a-Al2O3 (7.2 OH/nm²), C atom (bonded to 2 O and C) of intact adsorbed EtCOOH, coverage 0.90 per nm² by r2SCAN ΔSCF on r2SCAN+rVV10 geometries (remark: one small patch, and a learned potential made the glass; the surface is metastable, as it has a lower form; less sure, as electrons probably drifted into a level that the hole pulls down) -> E_B(C 1s) (adsorbate-free surface E_vac = 0, calibrated to one experimental line) 294.98 eV